trigonal ZrTi4Se10 (P-3m1, No. 164), under 1 GPa
functional: HSE06+D3(BJ)
average DOS within approximately ±0.4 eV of the Fermi level: 0.174 states/eV per atom

cubic Sc4PbTe3 (Pm-3m, No. 221)
functional: DFT (PBEsol)
volume: 24.7 Å^3/atom